DFT results

Within hybrid DFT (HSE06), sulfur-site arsenic in a sheet of SnSSe (1 in 12) is found to have an ionization energy of 6.61 eV.
Within DFT (r2SCAN), a sheet of Sn3S4Se2 (remark: doubtful) is found to have an ionization energy of 6.66 eV.
Within vdW-DF2, an isolated sheet of ytterbium oxybromide (YbOBr) [P4/nmm] (1 layer) (remark: 4f levels left out) is found to have an ionization energy of 7.66 eV.
The (100) surface of BaMg2O3 [Immm] (5.3 Å film) was studied in hybrid DFT (HSE06), where its ionization energy equals 4.93 eV.
Within EV93, a (11-20)-oriented surface of scandium(III) telluride (Sc2Te3) [R-3] (7.0 Å film) is found to have an ionization energy of 5.28 eV.
Ge6TeSe5(010) surface [Cm] (5.9 Å film) was studied in rev-vdW-DF2, where its ionization energy equals 5.34 eV.
Within DFT-PBEsol, InGa2As2Sb(100) surface [I-4m2] (10.5 Å film) is found to have an ionization energy of 4.62 eV.
The (11-20) surface of LiAgC2 [P-6m2] (5.6 Å film) was studied in DFT-PBEsol, where its ionization energy equals 5.87 eV.
Sc2Ga3AlN6(010) surface [Cmmm] (6.4 Å film) was studied in TM, where its ionization energy equals 3.72 eV.
Within r²SCAN+D4, a sheet of SrI2 [R-3m] (3 layers) is found to have an ionization energy of 6.98 eV.
Within DFT-PBEsol, Cs3Rb2AuBi2(10-10) surface [R-3m] (5.5 Å film) is found to have an ionization energy of 1.82 eV.
A sheet of Li2PdBr6 [P-31m] (4 layers) was studied in r²SCAN+D3(BJ), where its ionization energy equals 7.33 eV.